According to DFT-r2SCAN, Gd (gadolinium metal) (space group Cmme, no. 67) has a resistivity times mean free path along worst axis of 59.5 ×10⁻¹⁶ Ω m². At the DFT-r2SCAN level, BaMg6Al3 (space group P2_1/c, no. 14) shows a resistivity times mean free path along worst axis of 26.4 ×10⁻¹⁶ Ω m². At the DFT-r2SCAN level, La2MgSnN (space group P4/mmm) shows a resistivity times mean free path along worst axis of 21.3 ×10⁻¹⁶ Ω m². According to DFT-r2SCAN, Pd8Ga (space group I4/mmm, no. 139) has a resistivity times mean free path along worst axis of 9.48 ×10⁻¹⁶ Ω m². At the DFT-r2SCAN level, TlPdTeO6 (space group P-31c, no. 163) shows a resistivity times mean free path along worst axis of 35.5 ×10⁻¹⁶ Ω m². According to DFT-r2SCAN, Ti6C4Bi (space group Cmcm, no. 63) has a resistivity times mean free path along worst axis of 44.3 ×10⁻¹⁶ Ω m². At the DFT-r2SCAN level, Mo2B3 (space group Cmcm, no. 63) shows a resistivity times mean free path along worst axis of 17.3 ×10⁻¹⁶ Ω m². At the r2SCAN+U level, Tl2PbNi2O6 (space group C2/m, no. 12) shows a resistivity times mean free path along worst axis of 64.7 ×10⁻¹⁶ Ω m² and a spin polarisation of current of 26 %.